compound	space group	system	theory	remark	result
Al(C2H5)Cl2 adsorbed on Al-terminated γ-TiAl(110)	-	-	rev-vdW-DF2	-	shortest interfacial Al–Ti bond, adsorbate Al to surface Ti 2.82 Å; minimum Al(ads)-Al(surf) bond distance 2.91 Å; shortest interfacial Cl–Al bond, adsorbate Cl to surface Al 2.35 Å; adsorbate Al–C bond length 1.99 Å; adsorbate C–C bond length 1.53 Å; adsorbate Al–Cl bond length 2.40 Å
crystalline InGaZnO₄ (R3m) at a substitutional Zr doping level of 1.4×10²¹/cm³ (Ga-site fraction 11.1%)	-	crystal with Ga and Zn in separate layers, periodic array of neutral dopants, at the undoped r2SCAN lattice, site symmetry m	DFT (r2SCAN)	not checked against measurements; the cell's shape limits the site symmetry	interatomic distance from Zr averaged over its first nearest neighbors (1NN) 2.019 Å; distance from Zr to its closest neighboring atom 1.985 Å; longest bond length around Zr 2.074 Å; off-centre displacement of zirconium 0.02 Å; mean NN distance dNN of the replaced atom (undoped host) 1.932 Å
Cl at the coincidence interface of Mo(110) with N-terminated TiN(111)	-	substituting on the most open Mo site, one solute atom per 0.98 nm², matched at 14:13 surface cells, rotated by 0.8°, TiN strained by 0.2% and -2.7%	DFT (r2SCAN)	not checked against measurements; an idealized interface, with no sites tried inside the TiN	impurity segregation energy with respect to the substitutional position in bulk Mo (negative = attractive) -0.63 eV
wurtzite Al₀.₆₇Sc₀.₃₃N(0001) capacitor with short-circuited Pt(111) electrodes	-	8 cation planes thick, ordered alloy with zigzag chains of the rarer cation, fcc Pt strained to fit the film, abrupt single-domain model, with 2/3 N added for each outermost cation at its top interface, polarized away from the top interface	TASK on r2SCAN+rVV10 geometries	not checked against measurements; an electrode reconstructed	out-of-plane electric field Ez inside the film (negative if antiparallel to P) -1.2 MV/cm
tetragonal hafnium silicate	I4₁/amd, No. 141	Va_Hf defect, charge +2, spin 1, about C2 symmetry, nucleus: Hf with 8 O at 2.04 to 2.39 Å, 2.34 Å from the atom with the most spin, mean of 2 alike	DD-PBE0 on HSE06 geometries	the state is in doubt	net spin within the atom's Voronoi cell -0.010 electrons
freestanding Hf₀.₅Zr₀.₅O₂ membrane with (011) faces and 8 cation layers, derived from the polar oIII polymorph (Pca2_1)	-	polar axis c, Hf and Zr in alternate planes, with 2 H2O taken up on each face per 37 Å² cell	LDA on r2SCAN+rVV10 geometries	the same calculation in r2SCAN+rVV10 missed its lab check; includes the effect of the field from its faces' net charge; it may have no barrier to the lower form; rough, as the bare film leaves this phase; only metastable	mean H₂O uptake energy per molecule, relative to the adsorbate-free film (negative if downhill) -1.516 eV
CCOH* → CCO* + H* on Rh(211)	-	-	rev-vdW-DF2	-	r(O···H) of the scissile bond in the transition structure 1.42 Å; absolute value of the transition-state imaginary frequency, frozen slab 1205 1/cm; net atomic Bader charges summed over the adsorbate in the transition state -0.51 e; ZPE correction to Ea,fwd -0.21 eV
gas-phase dissociation MoCl3(OtBu) → MoCl3 + OtBu	-	-	PBE0-D3(BJ)//ωB97X-D3(BJ)	not checked against measurements	bond cleavage energy at 0 K 3.41 eV
CoCp(CO)2 adsorbed on amorphous SiO2 with 4.1 Si-CH3 per nm²	-	coverage 0.69 per nm², intact	r2SCAN+rVV10	not checked against measurements; one small patch, and a learned potential made the glass	energy of adsorption, negative when adsorption is favorable -0.66 eV
an interstitial N2 molecule in amorphous In-Zn oxide (In:Zn = 5:1)	-	at a site beside a void where it rests at charge 0 as an N2 molecule, with N bonded to In at 2.63 Å, and N bonded to In at 2.62 Å, Fermi level at the conduction band minimum, against N2 gas	DD-PBE0	a learned potential made the glass; not checked against measurements; without dispersion; one site in one model	formation energy of the defect in the 0 charge state 1.87 eV
Ru(0001) surface with a monolayer of hydrogen adsorbed at fcc hollow sites	-	intact adsorbed 1,3-dimethylimidazol-2-ylidene, coverage 0.99 per nm²	r2SCAN on r2SCAN+rVV10 geometries	at best metastable, as a reacted form is lower	work function of the adsorbate-covered surface 3.22 eV
monoclinic IGZO	P2/m, No. 10	(Hf_In–Va_Ga) defect complex, with its cations ordered, in its lowest form at each charge	hybrid DFT (HSE06)	the supercell may bias an open shell's anisotropy; not checked against measurements	strain derivative of the defect formation energy, dE_f/dε, for biaxial tension in the (001) plane, q = -1, EF at the VBM -129 meV/%; formation energy strain slope, uniaxial tension ∥ [100], q = -1, EF − E_VBM = 0 -16 meV/%
ZnTe	F-43m	Hg on Zn's site at the intrinsic stacking fault on (111), charge 0	DFT (r2SCAN)	not checked against measurements	ΔE_seg (site adjacent to the fault plane, nearest position, negative = segregation favored) -0.015 eV; Δγ per 1% of sites (dilute random solution estimate) 0.0 mJ/m²
a (001) superlattice of rutile TiO2 and ZrO2	-	3 and 3 cation planes in turn, stress-free, space group Amm2, the ideal rutile cell's axes a ≤ b	PBEsol on r2SCAN+rVV10 geometries	not checked against measurements	site-averaged aa component of the Ti Born effective charge tensor 5.92 e; average Born dynamical charge of Ti along b 5.92 e; mean Born effective charge Z*cc of Ti 6.34 e; site-averaged aa component of the Zr Born effective charge tensor 5.59 e; average Born dynamical charge of Zr along b 5.59 e; mean Born effective charge Z*cc of Zr 7.40 e
non-crystalline In–Ga–Zn oxide with [In]:[Ga]:[Zn] = 5:1:6	-	Zn atom (bonded to 5 O; 3.85 Å from the defect) at an O vacancy (charge +2; the missing O was bonded to 2 In and 1 Ga; nearest metals In at 2.2 Å, Ga at 2.5 Å, Zn at 3.2 Å, Zn at 3.3 Å and In at 3.3 Å)	LAK on r2SCAN geometries	such values missed their lab check; a learned potential made the glass; includes a lasting rearrangement of the glass	⁶⁷Zn C_Q 16.9 MHz
the reaction BHCl* → BCl* + H* on Cu(111)	-	-	rev-vdW-DF2	-	r(B···H) of the scissile bond in the transition structure 1.82 Å; absolute value of the transition-state imaginary frequency, frozen slab 629 1/cm; net atomic Bader charges summed over the adsorbate in the transition state -0.22 e; ZPE correction to Ea,fwd -0.10 eV